LAK + Boltzmann transport with a constant mean free path predicts that monoclinic P$_{2}$Pt$_{5}$ [C2/c, #15] (relaxed using the r2SCAN functional, b the shortest axis and a the longest) (remark: not checked against measurements) has a transverse ordinary magnetoresistance Δρ/ρ$_{0}$ (three-axis mean, B × mean free path = 100 T·nm) of 4.3 %, a transverse ordinary magnetoresistance Δρ/ρ$_{0}$ (three-axis mean, B × mean free path = 1000 T·nm) of 92 %, an orbital LMR at B × MFP = 100 T nm (mean of three axes) of 1.8 % and an orbital LMR at B × MFP = 1000 T nm (mean of three axes) of 33 %.
HSE06 + Boltzmann transport with a constant mean free path predicts that hexagonal GaLaMg [P$\bar{6}$2m, #189] (structure optimized with r2SCAN) (remark: not checked against measurements; its Fermi surface is small, so slight doping could change this greatly) has a transverse ordinary magnetoresistance Δρ/ρ$_{0}$ (three-axis mean, B × mean free path = 100 T·nm) of 5.5 %, a transverse ordinary magnetoresistance Δρ/ρ$_{0}$ (three-axis mean, B × mean free path = 1000 T·nm) of 220 %, an orbital LMR at B × MFP = 100 T nm (mean of three axes) of 1.6 % and an orbital LMR at B × MFP = 1000 T nm (mean of three axes) of 18 %.
HSE06 + Boltzmann transport with a constant mean free path predicts that YAg2 [I4/mmm] (r2SCAN structure) (remark: not checked against measurements) has a transverse ordinary magnetoresistance Δρ/ρ$_{0}$ (three-axis mean, B × mean free path = 100 T·nm) of 0.63 %, a transverse ordinary magnetoresistance Δρ/ρ$_{0}$ (three-axis mean, B × mean free path = 1000 T·nm) of 23 %, an orbital LMR at B × MFP = 100 T nm (mean of three axes) of 0.28 % and an orbital LMR at B × MFP = 1000 T nm (mean of three axes) of 13 %.
HSE06 + Boltzmann transport with a constant mean free path gives tetragonal Cu$_{2}$La$_{2}$Mg [P4/mbm, #127] (structure optimized with r2SCAN) (remark: not checked against measurements) a transverse ordinary magnetoresistance Δρ/ρ$_{0}$ (three-axis mean, B × mean free path = 100 T·nm) of 3.0 %, a transverse ordinary magnetoresistance Δρ/ρ$_{0}$ (three-axis mean, B × mean free path = 1000 T·nm) of 71 %, an orbital LMR at B × MFP = 100 T nm (mean of three axes) of 1.4 % and an orbital LMR at B × MFP = 1000 T nm (mean of three axes) of 26 %.